Calculated properties

| crystal | space group | method | result |
|---|---|---|---|
| monoclinic Ge2SiAs3 | C2/m | hybrid DFT (HSE06) | calculated least direct gap 1.38 eV; calculated band gap with spin-orbit coupling 1.19 eV |
| tetragonal Hf-Co-Cu compound Hf3Co2Cu | P4/mmm | DFT (r2SCAN) | net magnetic moment 0.24 μB/atom |